Calculations on CdZnNbVO7 (P1) with PBEsol0 yield a computed Eg of 5.09 eV.

Calculations on TiBi (P6₃/mmc, no. 194) with DFT (LDA) yield an electronic DOS in a window of about ±0.2 eV centered on the Fermi energy of 0.957 states/eV per atom and an average vF of 2.186 10⁵ m/s.

With SevenNet-0 (machine-learned potential), we obtain for cubic PbTiO3 (Pm-3m) a lowest zone-center optical phonon frequency (negative if imaginary) of -184.5 1/cm.

Calculations on Ti6AlSiC4 (P-6m2) with DFT-PBE yield an E_f of -0.85 eV atom⁻¹.

Calculations on Pt₂CuIn (P4/mmm, no. 123) with DFT-PBEsol yield an E_f of -0.37 eV atom⁻¹.

Calculations on ordered Ge₀.₅Si₀.₅O₂ (C2, no. 5) (at a pressure of 3 GPa) with PET-OMat-S (machine-learned potential) yield a V/N of 14.5 Å³/atom.

Calculations on a sheet of WSe2 (-0.5% biaxial strain in its plane) with DFT-PBEsol yield a CBM effective mass of 0.56 m₀.

Calculations on cubic BaZrO₃ (under biaxial strain of +2% in the (111) plane, other dimensions fixed) with GW (G0W0 from PBEsol) yield a computed Eg of 4.45 eV. Experiment gives unstrained BaZrO3 (cubic perovskite, Pm-3m) a band gap of 5.3 eV.